First-principles data

With r2SCAN+rVV10, we obtain for Zn<sub>4</sub>Sb<sub>2</sub>Te<sub>3</sub> (space group P-4m2) a net magnetic moment μ of 0.00 Bohr magnetons per atom.